Calculated properties

formula  symmetry  functional  E$_{form}$ [eV atom⁻¹]
LiNaSeO$_4$  I$\bar{4}$  HSE06  -1.45